Ni3V2O8 (Cmce, orthorhombic) / PBE+U / net magnetization 0.15 Bohr magnetons per atom
tetrahedrite Cu12Sb4S13 / LDA / net magnetization 0.00 Bohr magnetons per atom